Within HSE06 ΔSCF on r2SCAN+rVV10 geometries, the fluorinated monoclinic HfO2(001) surface with 7.6 bridging F atoms per nm² (remark: its lab check passed, but had no case like this; one of several forms of this termination; the surface is metastable, as it has a lower form; its calibration, in a metal, may not carry over) is found to have a vacuum-referenced Hf 4f7/2 XPS binding energy of the interior component at a depth of roughly 5 Å (calibrated to a single measured peak) of 22.59 eV.